First-principles data

Mn2B (space group I4/mcm), Mo substituting for Mn, 1 in 16 | PBEsol | substitutional energy 0.80 eV
As1 Bi1 Ru1 (space group P21/c), (010) facet, 9.7 Å slab | rev-vdW-DF2 | E_vac − E_F 4.56 eV
GaAl5N4P2 (space group Cm), neutral Al vacancy (site 3 of 5), 24-atom cell, from the pure elements | HSE06 (remark: doubtful: it includes the strain energy of another functional's geometry) | energy of formation 4.95 eV
Cd2 O6 Sn3 Zn1 (space group Cm), neutral F interstitial (F_i), supercell size: 24 atoms, reference: pure elements | mBEEF (remark: doubtful: it includes the strain energy of another functional's geometry) | energy of formation -2.95 eV
Ta3Sn (space group Pm-3n), Cr substituting for Ta, 1 in 24 | HSE06 | density of states within about 0.4 eV of the Fermi energy 0.735 states/eV per atom
MnFe3 (space group P4/mmm) | PET-OMat-S (machine-learned potential) | heat of formation 0.04 eV per atom
Au3 Yb1 (space group Pmmn), (001) facet, 10.4 Å slab | PBEsol (remark: doubtful) | density of states within about 0.2 eV of the Fermi energy 2.606 states/eV per atom
Ga2 Mg1 Pd5 (space group I4/mmm), neutral vacancy on the Pd sublattice (V_Pd) (next to 4 Ga, 2 Mg and 6 Pd), 32-atom supercell | r²SCAN | density of states within about 0.4 eV of the Fermi energy 0.274 states/eV per atom
Ag2 Mo5 (space group I4/mmm) | PBEsol | single-crystal elastic constant C33 174.0 GPa | single-crystal elastic constant C44 92.46 GPa | Poisson's ratio ν_H in the Hill approximation 0.360
Al5 Co1 Mn4 (space group P4/mmm) | r²SCAN | heat of formation -0.36 eV per atom
Co1 Cu2 Ru1 (space group P4/mmm) | PBEsol+SOC | density of states within about 0.2 eV of the Fermi energy 1.250 states/eV per atom | largest single-site spin moment (m_max) 1.684 Bohr magnetons | largest magnitude of the atomic orbital moment μ_L 0.105 Bohr magnetons
Hf5TaFe4 (space group P4/mmm), (110) surface, 8.8 Å film | PBEsol | E_vac − E_F 4.32 eV
As3 Ga2 In3 Sb2 (space group Imm2), (100) facet, 8.6 Å slab | PBEsol | electron affinity 4.01 eV
Al3 Cr1, film with its surfaces parallel to the (0001) planes, approx. thickness 9 Å, Zn instead of the outermost Al | r²SCAN | total magnetic moment per atom 0.94 μB/atom
Mg2 S1 Se2 Zn1 (space group Cmc21), As-for-Se substitution (As_Se), substitution level 1/16 | WC | M_tot per cell 1 Bohr magnetons | largest single-site spin moment (m_max) 0.236 Bohr magnetons
Al3 Y4 Zn3 (space group Amm2) | PET-MAD-S 1.6 (machine-learned potential) | heat of formation -0.48 eV per atom
Hf1 N1 Zr2 (space group R-3m), (11-20) facet, 9.6 Å slab | r²SCAN | density of states within about 0.2 eV of the Fermi energy 0.945 states/eV per atom
Br2 Ge1 La2 (space group P-3m1), neutral interstitial Br (Br_i), supercell size: 35 atoms, reference: pure elements | TM (remark: doubtful: it includes the strain energy of another functional's geometry) | energy of formation -0.76 eV
Au1 Ba6 Pt2 (space group P-31m) | PBEsol | single-crystal elastic constant C33 17.04 GPa | single-crystal elastic constant C44 4.00 GPa | Poisson's ratio ν_H in the Hill approximation 0.299 | longitudinal wave velocity of the polycrystalline aggregate 1.990 km s⁻¹ | v_t (polycrystal) 1.064 km s⁻¹ | θ_D from the mean sound velocity 100.1 K
Pb3 Se2 Sn1 Te2 (space group Cm) | LDA (remark: doubtful: it includes the strain energy of another functional's geometry) | heat of formation -0.40 eV per atom
Ce2Ni2Sn (space group Immm), (001) surface, 7.7 Å film | PBEsol+SOC | surface formation energy 1.35 J/m^2
La1 O6 Ru1 Sc1 Ti1 (space group R3) | HSE06 | calculated energy gap 2.68 eV
Ca8PtIn2 (space group P-1), Ga substituting for In, 1 in 6 | PBEsol | density of states within about 0.4 eV of the Fermi energy 0.748 states/eV per atom
Ag1 Cd1 Li1 Se4 Si1 (space group I-4) | PET-OMAD-S+D3(BJ) (machine-learned potential) | heat of formation -0.51 eV per atom